DFT results

With rMS-RPBEl, we obtain for HfZrSn<sub>2</sub>Se<sub>8</sub> (space group No. 2) (remark: doubtful: it includes the strain energy of another functional's geometry) an energy of mixing from HfSnSe4 and ZrSnSe4 in the P-1 structure of 0.128 meV/atom.